DFT results

With r²SCAN, we obtain for rock-salt holmium arsenide a shear modulus of 61 GPa and a Young's modulus of 147 GPa.

Calculations on HgTi in P4/mmm with r²SCAN yield a shear modulus of 52 GPa and a Young's modulus of 136 GPa.

With r²SCAN, we obtain for AlMnHf in Imma a shear modulus of 87 GPa and a Young's modulus of 206 GPa.

With r²SCAN+rVV10, we obtain for Cu$_{3}$SiTe$_{4}$ in I$\bar{4}$2m a shear modulus of 22 GPa and a Young's modulus of 59 GPa.

Calculations on ScAg2 in I4/mmm with r²SCAN yield a shear modulus of 40 GPa and a Young's modulus of 106 GPa.

Calculations on CuLa in Pnma with r²SCAN yield a shear modulus of 14 GPa and a Young's modulus of 40 GPa.

Calculations on BiBaF$_{5}$ in P2$_{1}$/c with r²SCAN+rVV10 yield a shear modulus of 24 GPa and a Young's modulus of 61 GPa.

Calculations on ordered PtSe$_{0.25}$S$_{0.75}$ in P$\bar{4}$m2 with r²SCAN yield a shear modulus of 32 GPa and a Young's modulus of 90 GPa.

Calculations on ScRe2 in P63/mmc with r²SCAN yield a shear modulus of 78 GPa and a Young's modulus of 210 GPa.

Calculations on barium ditelluride (BaTe$_{2}$) in I4/mcm with r²SCAN yield a shear modulus of 17 GPa and a Young's modulus of 43 GPa.

Calculations on perovskite MoCaO$_{3}$ with r²SCAN+U yield a shear modulus of 83 GPa and a Young's modulus of 216 GPa.

Calculations on AlTa$_{6}$Sb in Pm$\bar{3}$ with r²SCAN yield a shear modulus of 51 GPa and a Young's modulus of 141 GPa.